Calculated properties

Sr2Pt4ZnSb3 (P-4m2) by r²SCAN -> permittivity at 633 nm (ε1) -1.3, permittivity at 633 nm (ε2) 12
NiPdBi2 (P-3m1) by r²SCAN -> permittivity at 633 nm (ε1) -9.0, permittivity at 633 nm (ε2) 19
Sc2AlN (P63/mmc) by r²SCAN -> permittivity at 633 nm (ε1) 3.6, permittivity at 633 nm (ε2) 11
Bi2Sb2Te3 (R-3m) by r²SCAN+rVV10 -> permittivity at 633 nm (ε1) -18, permittivity at 633 nm (ε2) 47
LaY2Ga (P4/mmm) by r²SCAN -> permittivity at 633 nm (ε1) -1.1, permittivity at 633 nm (ε2) 19
Sr2Ag17 (R-3m) by r²SCAN -> permittivity at 633 nm (ε1) -17, permittivity at 633 nm (ε2) 4.8
VCr3 (Immm) by r²SCAN -> permittivity at 633 nm (ε1) 22, permittivity at 633 nm (ε2) 31
LaMnC2 (Amm2) by r²SCAN -> permittivity at 633 nm (ε1) 12, permittivity at 633 nm (ε2) 17
Sr2NiGa (R3m) by r²SCAN+rVV10 -> permittivity at 633 nm (ε1) -7.3, permittivity at 633 nm (ε2) 8.1
Zr6CO (R32) by r²SCAN -> permittivity at 633 nm (ε1) 1.4, permittivity at 633 nm (ε2) 20
Ca2PdAu3Al4 (P-4m2) by r²SCAN -> permittivity at 633 nm (ε1) -12, permittivity at 633 nm (ε2) 11
Ta2V3Mo (R-3m) by r²SCAN -> permittivity at 633 nm (ε1) 5.9, permittivity at 633 nm (ε2) 39
ordered Ba0.2Sr0.8NbO3 (P4/mmm) by r²SCAN -> permittivity at 633 nm (ε1) -1.5, permittivity at 633 nm (ε2) 0.31
La6IrGe2 (P-62m) by r²SCAN -> permittivity at 633 nm (ε1) -1.4, permittivity at 633 nm (ε2) 17
BaMg2Zn (R3m) by r²SCAN -> permittivity at 633 nm (ε1) -2.7, permittivity at 633 nm (ε2) 10
Mn2CuGa4 (I4/mmm) by r²SCAN -> permittivity at 633 nm (ε1) -1.1, permittivity at 633 nm (ε2) 16
BaCu2BiSb (P4/nmm) by r²SCAN+rVV10 -> permittivity at 633 nm (ε1) 9.7, permittivity at 633 nm (ε2) 9.7
ordered Sn0.25Ge0.75 (P-4m2) by r²SCAN -> permittivity at 633 nm (ε1) 14, permittivity at 633 nm (ε2) 14
Ta3V8Pt (R3m) by r²SCAN -> permittivity at 633 nm (ε1) 0.03, permittivity at 633 nm (ε2) 33
La4Ni3Pt (Pmm2) by r²SCAN -> permittivity at 633 nm (ε1) -2.2, permittivity at 633 nm (ε2) 21
Cu5AgAl2 (Pbam) by r²SCAN -> permittivity at 633 nm (ε1) -7.8, permittivity at 633 nm (ε2) 2.9
CrB4 (Immm) by r²SCAN -> permittivity at 633 nm (ε1) 14, permittivity at 633 nm (ε2) 17
Sr2CaRh4Sn3 (P-4m2) by r²SCAN -> permittivity at 633 nm (ε1) -0.45, permittivity at 633 nm (ε2) 16
Ca5Cu3 (I4/mcm) by r²SCAN -> permittivity at 633 nm (ε1) -11, permittivity at 633 nm (ε2) 7.9